DFT results

According to DFT-r2SCAN, Nb6IrSi [Pm-3] has a total magnetic moment per atom of 0.00 μ_B/atom.
At the r2SCAN+rVV10 level, Sb3S4I [P21/m] shows a total magnetic moment per atom of 0.00 μ_B/atom.